1. SnPbK2Br2Cl4 (10-1) surface [P1, no. 1]: r2SCAN+rVV10 E_surf 0.2 J/m2
2. AlCdNaAs2 [Cmc2_1, no. 36]: r2SCAN+rVV10 formation energy -0.5 eV per atom